DFT results

crystal & space group & functional & remark & energy relative to the composition-weighted average of RhCo₃Ag₂ and RhNi₃Ag₂ in their Cm forms [meV atom⁻¹] \\
\hline
RhCoNi2Ag2 & P1 & DFT-HSE06 & doubtful: it includes the strain energy of another functional's geometry & -10.31 \\